Simulation summary

Within HSE06 hybrid DFT, substitutional Tc on the In site in c-indium oxide (charge +2, spin 1, on the In site with 6 O at a mean 2.19 Å, about C2 symmetry, nucleus: In with 6 O at 2.15 to 2.34 Å, 3.4 Å from the atom with the most spin, mean of 2 alike) is found to have a NQCC of ¹¹⁵In of 199 MHz, a η<sub>Q</sub> of 0.36, a Voronoi spin population of the atom of 0.007 electrons, an integrated s spin density inside the atomic PAW sphere of 0.004 electrons, a spin-up minus spin-down p occupation in the atom's PAW sphere of 0.003 electrons and a d-orbital spin population in the atom's PAW sphere of 0.001 electrons.